DFT results

- initially adsorbate-free Al(110) slab with O added at an areal density of 2.2 nm⁻², recoil ejection of Al from the surface, kick along the outward normal to the Al atom, which has 6 Al-Al and 2 Al-O bonds to the surface and lies 1.29 Å below the highest atom, 0.90 nm² cell at 0 K, one trajectory after a recoil of 8.335 eV: r²SCAN molecular dynamics outward normal displacement of Al at t = 7.16 fs 0.54 Å, outward normal displacement of Al at t = 15.94 fs 1.06 Å, outward normal displacement of Al at t = 24.91 fs 1.51 Å, outward normal displacement of Al at t = 36.33 fs 2.05 Å, outward normal displacement of Al at t = 48.25 fs 2.58 Å, outward normal displacement of Al at t = 58.51 fs 3.03 Å